Simulation summary

Compound; Symmetry; Method; Bulk modulus [GPa]
NaScBi2O6; R3, #146; DFT (PBEsol); 103
CaAgAl6; P4/mmm; DFT (PBEsol); 71
TiNb2CN2; P3m1, #156; DFT (PBEsol); 293
Ba2PtCu; Amm2, #38; r2SCAN meta-GGA; 30
Nb2MoO8; P1, #1; DFT (PBEsol); 145
AuInSn; P63mc, #186; DFT (PBEsol); 67
Y2Sc3AgSe8; R3m, #160; DFT (PBEsol); 61
Ba2TiTaO6; Fm-3m, #225; HSE06 hybrid DFT; 183